1. KBaSrO6I (R3): GGA-PBEsol static k value 8.9
2. Cs2Mg2CuAgSe4 (C2/m): DFT-LDA (remark: doubtful) directionally averaged hole effective mass (harmonic mean) 0.670 mₑ